First-principles data

PBE gives ScAu₂ (I4/mmm, No. 139) a DOS within ~0.2 eV of E_F of 0.366 states/eV per atom and a Fermi velocity averaged over the Fermi surface of 5.694 10⁵ m/s.

PBEsol gives the (110) surface of LaPtGe (I41md) (7.6 Å film) a DOS within ~0.2 eV of E_F of 0.744 states/eV per atom.